| Formula | Symmetry | Method | Volume [Å³/atom] |
|---|---|---|---|
| Rh6Ir2Pt | C2/m | r²SCAN | 14.0 |
| Rb₂Bi₂US₆ | C2/m, #12 | r²SCAN+rVV10 | 30.4 |
| TaW₃ | P4/mmm, #123 | r²SCAN | 16.3 |
| Ba₃Sr₂Ca₈ | C2/m, #12 | r²SCAN | 51.4 |
| Ba₂InTiTe₅ | Cmc2₁, #36 | r²SCAN+rVV10 | 34.5 |
| K₂InMoF₆ | Pmmn, #59 | r²SCAN+U | 20.2 |
| AgZn₂WO₆ | P2₁/c, #14 | r²SCAN | 11.3 |
| Tl3PaPu2Se6 | C2/m | r²SCAN+rVV10 | 30.0 |